DFT results

DFT (LDA) gives FeB-type lanthanum monosilicide(001) surface (11.9 Å film) a surface energy of 1.28 J/m².

DFT (LDA) predicts that Al2Ga2InAs5(11-20) surface (R3m, No. 160) (4.1 Å film) (remark: doubtful: it includes the strain energy of another functional's geometry) has a surface energy of 0.65 J/m².

DFT-PBEsol gives AlZr2C MAX phase(11-20) surface (P63/mmc, No. 194) (8.2 Å film) (remark: doubtful: it includes the strain energy of another functional's geometry) a surface energy of 2.18 J/m².

DFT-r2SCAN gives the (11-20) surface of Cd4HgS5 (R3m) (6.2 Å film) a surface energy of 0.45 J/m².

DFT-PBEsol predicts that zincblende titanium carbide(110) surface (10.0 Å film) has a surface energy of 2.07 J/m². In the lab, TiC (Fm-3m) shows a mean surface energy of 1.19 J/m² (face).

DFT (LDA) predicts that gallium phosphide(110) surface (3.9 Å film) has a surface energy of 0.81 J/m². When it is measured, the surface energy is 1.9 J/m² (zinc-blende, (110) face).

EAM (force field) gives the (010) surface of Fe3CoPdNi (Cm) (5.4 Å film) a surface energy of 1.72 J/m².

DFT-r2SCAN predicts that dhcp cobalt(0001) surface (6.0 Å film) (remark: doubtful: it includes the strain energy of another functional's geometry) has a surface energy of 2.32 J/m². Measurements on Co (Fm-3m) find a mean surface energy of 2.282 J/m² (high temperature, near melting point).